Simulation summary

Q: What does r²SCAN+rVV10 give for monoclinic Ca8Bi3Sb3 [#5]?
A: The one-dimensional rms displacement of Ca atoms at 298 K is 0.119 Å, the one-dimensional rms displacement of Bi atoms at 298 K is 0.115 Å and the one-dimensional rms displacement of Sb atoms at 298 K is 0.109 Å.

Task: estimate the r²SCAN+rVV10 result for monoclinic AlCl3 [#12].
Answer: one-dimensional rms displacement of Al atoms at 298 K 0.109 Å and one-dimensional rms displacement of Cl atoms at 298 K 0.118 Å